Mg₅Rh₄Pt (space group No. 123), (110) slab, 4.4 Å thick
functional: PBEsol
workfunction: 3.73 eV

Ge3SiC (space group Cm), Al substituting for Si (next to 1 C), 25% Al
functional: r2SCAN+D3(BJ)-ATM
density of states within about 0.4 eV of the Fermi energy: 0.086 states/eV per atom

W₂NiB₂ (space group No. 71), (010) slab, 6.8 Å thick
functional: HSE06
remark: doubtful
workfunction: 5.05 eV

YSc₂Pd₄In (space group No. 166), lanthanum substituting for yttrium (LaY), 1/4 substitution
functional: HISS
density of states within about 0.4 eV of the Fermi energy: 0.442 states/eV per atom

LiNd₂O₃H (space group No. 71), (010) slab, 3.6 Å thick
functional: PBEsol
E_vac − E_VBM: 2.79 eV

Hf₄TiCrC₄ (space group No. 12), neutral carbon vacancy defect (VC) (next to 1 Cr, 3 Hf and 2 Ti), supercell size: 30 atoms
functional: r2SCAN
average outward movement of the atoms coordinating the defect site: 0.076 Å
greatest distance moved by any host atom: 0.185 Å

ordered PtS₀.₂Se₁.₆Te₀.₂ (space group No. 156), neutral platinum vacancy defect (VPt) (site 2 of 5), 45-atom supercell, elemental reference states
functional: optB88-vdW
remark: doubtful: it includes the strain energy of another functional's geometry
E_form: 2.43 eV

NbMoSSe₃ (space group No. 25)
functional: r2SCAN+SOC
density of states within about 0.4 eV of the Fermi energy: 0.450 states/eV per atom

Rb₂PoBr₆ (space group No. 225), (111) slab, 6.2 Å thick
functional: HSE06
calculated smallest direct gap: 3.827 eV

MgCuAs (space group No. 62), neutral magnesium vacancy defect (VMg) (9-fold site), 48-atom supercell, elemental reference states
functional: LDA
remark: doubtful: it includes the strain energy of another functional's geometry
E_form: 1.24 eV

SrSnS₂ (space group No. 8), (010) slab, 5.9 Å thick
functional: TASK
conduction band minimum below the vacuum level: 0.99 eV

RuIr₃ (space group No. 166), (11-20) slab, 12.1 Å thick
functional: SevenNet-0 (machine-learned potential)
surface energy γ: 2.90 J/m^2

BaAuGe, (11-20) surface slab, thickness t ≈ 9 Å (ordered-cell indices), La substitution at the outermost Ba sites
functional: HSE06
workfunction: 3.73 eV

Mg₂Y₃Au₃Zn (space group No. 38), (010) slab, 13.0 Å thick
functional: r2SCAN
workfunction: 3.39 eV

laitakarite (Bi₄Se₃), vanadium substituting for bismuth (3-fold site), 1/16 substitution
functional: PET-OMat-S+D3(BJ) (machine-learned potential)
substitutional energy: 1.95 eV

ordered Mg₃In₀.₅Al₀.₅ (space group No. 123), manganese substituting for magnesium (MnMg) (next to 4 In and 8 Mg), 1/24 substitution
functional: r2SCAN
cell length a: 4.391 Å
unit-cell edge length c: 8.785 Å
mean distance between the dopant and its 12 nearest neighbours: 3.084 Å
relative change in mean atomic volume: -1.361 %